DFT results

C₃OY₈ (R-3m) by optB86b-vdW => mass density 4.88 g/cm3, energy above the convex hull of competing phases 15 meV atom⁻¹, Fermi-level density of states 0.80 per eV per atom